Computed values

Q: What does HSE06 on r²SCAN geometries give for an O atom (bonded to 2 In and 1 Ga; to 2 In, 1 Ga and 1 Zn without the defect; 2.38 Å from the defect) at an O vacancy holding one H (charge +1; as H on metal; the missing O was bonded to 3 In and 1 Zn; nearest metals Zn at 1.8 Å, In at 2.1 Å, In at 2.4 Å, In at 2.5 Å and Ga at 3.6 Å) in InGaZnO₄ in the amorphous phase (remark: such values missed their lab check; a learned potential made the glass)?
A: The ¹⁷O QCC (C_Q) is 4.53 MHz.